Calculations on Zr on Hf's site next to interstitial O in monoclinic HfO2 (P21/c) (charge +1, spin 1/2, about C1 symmetry, nucleus: Hf with 8 O at 2.06 to 2.58 Å, 2.58 Å from the atom with the most spin) with DD-PBE0 on HSE06 geometries (remark: this charge is never the stable one; the isotropic part lacks core polarization) yield a ¹⁷⁷Hf Fermi contact hyperfine interaction of -4.61 MHz and a ¹⁷⁷Hf dipolar HFC A_dip (A∥ = A_iso + 2A_dip) of -0.18 MHz.